When the gas-phase reaction Rh(acac)3 + HF → RhF(acac)2 + Hacac (acac: acetylacetonato) is calculated with ωB97M(2)//PBE0-D3(BJ) (remark: not checked against measurements; the saddle lies below the separated products; the barrier from the reactants' complex may be much higher), the single-step enthalpy of the transition state relative to separated reactants at 298 K is 105.1 kJ mol⁻¹.
When an In atom (neighbours O at 2.09, 2.15, 2.33 and 2.44 Å; nearest metal Ga at 2.85 Å; 3.11 Å from the defect) with the most spin in its sphere at an O vacancy holding one H (charge 0; as H on metal; the missing O was bonded to 3 Ga; nearest metals Ga at 1.7 Å, Ga at 1.9 Å, Ga at 2.2 Å, In at 3.1 Å and Ga at 3.4 Å) in amorphous indium-gallium oxide (1:5 In:Ga) is calculated with LAK on r2SCAN geometries (remark: not checked against measurements; a learned potential made the glass; the isotropic part lacks core polarization; this form is never the stable one in HSE06), the ¹¹⁵In isotropic hyperfine coupling constant is 6592 MHz, the principal value of A(¹¹⁵In) with the smallest magnitude is 6509 MHz, the ¹¹⁵In hyperfine interaction along the principal axis of second-strongest coupling is 6511 MHz and the ¹¹⁵In HFCC (largest-magnitude principal component) is 6757 MHz.
When a surface Si atom (bonded to 3 N, and to O of the adsorbate; 0.2 Å below the adsorbate-free surface's top heavy atom) beside intact adsorbed O2 on beta-Si3N4 (0001) (clean surface) (adsorbate coverage of 0.67 per nm²) is calculated with PBEsol ΔSCF on r2SCAN+rVV10 geometries (remark: its lab check passed, but had no case like this; the surface is metastable, as it has a lower form; at best metastable, as a reacted form is lower), the Si 2p3/2 core-level binding energy (CLBE, from the surface's pre-adsorption vacuum level, aligned to one measured peak) is 106.44 eV and the binding energy offset of the silicon 2p3/2 photoemission peak from the substrate's own peak is -0.28 eV.
We ran HSE06 on r2SCAN+rVV10 geometries on a bilayer of H-MoSTe (Te-Mo-S from the bottom) on WSe2 in AbA CaC stacking (sites lettered from the bottom, anions in capitals, strained to a common lattice) (remark: not checked against measurements) and found that its vacuum-aligned VBM at Γ (upper-side vacuum) is -6.368 eV, its layer-projected weight of the valence band maximum (VBM) on layer 1 from the bottom is 2 %, its layer-projected weight of the valence band maximum (VBM) on layer 2 from the bottom is 98 %, its E_CBM at K w.r.t. the vacuum above the top surface is -5.091 eV, its fraction of the CBM state localized on layer 1 from the bottom is 100 % and its fraction of the CBM state localized on layer 2 from the bottom is 0.00 %.
We ran ωB97M-V/SMD//B3LYP-D4 on neutral aqueous hydrolysis of Si(OH)3–OSiH3 (a cluster mimicking SiO2) at the Si–O bond (associative mechanism, in pure water, 6 extra water molecules treated explicitly) (remark: this method missed its lab check; in ωB97M-V/SMD it lies below a neighboring minimum, so is no barrier from that side) and found that its activation free energy ΔG‡ from the isolated reactants to TS1 at 25 °C (H transfer with formation of the Si-O bond) is 65.1 kJ mol⁻¹, its ΔG‡(TS2, H transfer) measured from the separated reactants at 25 °C is 74.6 kJ mol⁻¹ and its relative Gibbs energy of TS3 (Si-O scission, 25 °C, separated reactants = 0) is 70.6 kJ mol⁻¹.
When the dissociative attachment process e + WO(NH2) → O + W(NH2)⁻ in the gas phase is calculated with B2GP-PLYP-D3(BJ)//ωB97X-D3(BJ) (remark: not checked against measurements), the thermochemical threshold at 0 K is 7.08 eV.
When an O atom (bonded to 1 In and 2 Ga; 3.38 Å from the defect) at interstitial H (charge -1; as a hydroxyl; nearest metals Zn at 2.6 Å, In at 2.6 Å, In at 2.7 Å, Ga at 2.8 Å and Ga at 3.1 Å) in a-In–Ga–Zn–O with cation ratio In:Ga:Zn = 4:2:3 is calculated with LAK on r2SCAN geometries (remark: such values missed their lab check; a learned potential made the glass; it may ionize in a larger cell; metals trap two of the electrons, and in HSE06 such forms are almost never as stable as charge +1), the ¹⁷O NMR quadrupolar coupling parameter C_Q is 4.71 MHz.
When a Ga atom (bonded to 4 O at 1.84 to 1.87 Å) in amorphous indium-gallium oxide (1:2 In:Ga) (undefected host, quenched structure no. 1) is calculated with r2SCAN with semicore states (remark: such values missed their lab check; a learned potential made the glass), the C_Q(⁷¹Ga) is -20.8 MHz.
When a full inhibitor layer of chlorotrimethylsilane (bound by SiMe3Cl → SiC3H8Cl* + ½ H2) on clean (0001) facet of Ru (1.57 nm² supercell, coverage of 1.9 molecules/nm²) is calculated with RPBE//r2SCAN+rVV10 (remark: r2SCAN+rVV10 missed its lab check on layers' densities and losses; a denser layer of further products may form; a molecule has in effect broken; another form might fill its gaps), the average reaction energy per molecule is 0.70 eV.
When one Cu atom on free-standing pristine monolayer 1T-HfSe2 is calculated with r2SCAN+rVV10 (remark: this method missed its lab check; may not be converged), the saddle-point energy for passing through, measured from the free-atom limit is -0.72 eV and the ETS for penetration vs. bulk Cu is 3.42 eV.
When the cell's unreacted O-H bonds (16, held in place) around the step O-H* + SiMe3(NMe2) → O-SiMe3* + HNMe2 on α-Al2O3(0001) (hydroxylated, bridging OH: 15.3 nm⁻²) (1.4 nm² supercell) is calculated with PBEsol Born charges (remark: not checked against measurements; the product may have lower forms; rough, from few k-points), the total IR intensity of their stretching modes after the reaction step (electric field normal to the surface) is 84 km/mol.
When the dissociative attachment process e + RuCl3 → Cl + RuCl2⁻ in the gas phase is calculated with r2SCAN-D4//ωB97X-D3(BJ) (remark: not checked against measurements), the thermochemical threshold at 0 K is 0.32 eV.